DFT results

Formula & Space group & Case & Theory & Remark & Result \\
\hline
diamond cubic Si & - & Fe$_{\mathrm{i}}$-In$_{\mathrm{Si}}$ complex, charge 0, spin 3/2, about C2v symmetry, nucleus: Si with 4 Si at 2.34 to 2.41 Å and 1 Fe at 2.78 Å, 2.78 Å from the atom with the most spin, mean of 4 alike & HSE06 & - & net spin on the atom (in its Voronoi cell) -0.014 electrons; net s spin on the atom (in its PAW sphere) 0.001 electrons; net p spin on the atom (in its PAW sphere) -0.008 electrons; net d spin on the atom (in its PAW sphere) 0.002 electrons \\
m-HfO$_2$ & - & Li$_{\mathrm{Hf}}$, charge -2, spin 1/2, about C1 symmetry, nucleus: Hf with 7 O at 2.03 to 2.22 Å, 2.14 Å from the atom with the most spin & DD-PBE0 on HSE06 geometries & this charge is never the stable one & net spin on the atom (in its Voronoi cell) -0.012 electrons \\
alpha-quartz SiO$_2$ & - & O$_{\mathrm{i}}$-P$_{\mathrm{Si}}$ complex, charge 0, spin 1/2, about C2 symmetry, nucleus: Si with 4 O at 1.61 Å, 3.39 Å from the atom with the most spin & HSE06 & - & net spin on the atom (in its Voronoi cell) 0.000 electrons \\
4H-SiC & - & N$_{\mathrm{i}}$-C$_{\mathrm{i}}$ complex, 4H polytype, charge 0, spin 1/2, about C1 symmetry, nucleus: Si with 4 C at 1.85 to 1.91 Å, 2.44 Å from the atom with the most spin, mean of 2 alike & r2SCAN on HSE06 geometries & this charge is never the stable one & net spin on the atom (in its Voronoi cell) 0.031 electrons \\
β-Si$_3$N$_4$ & P6$_3$/m, no. 176 & V$_{\mathrm{N}}$-Mg$_{\mathrm{Si}}$ complex, charge 0, spin 1/2, on the N site with 3 Si at a mean 1.73 Å, about Cs symmetry, nucleus: Si with 3 N at 1.69 Å, with the most spin & PBEsol on HSE06 geometries & this charge is never the stable one & net spin on the atom (in its Voronoi cell) 0.243 electrons \\